Within r2SCAN+rVV10, ZnEt2 adsorbed on GaN(0001), with OH on three in four of the top Ga atoms and H2O on the rest (adsorbed without dissociation, 0.95/nm²) (remark: the slab has an unscreened polarization field; the surface is metastable, as it has a lower form) is found to have a shortest adsorbate–surface Zn–O distance of 2.13 Å and a largest change in zinc-carbon bond length on adsorption of 0.104 Å.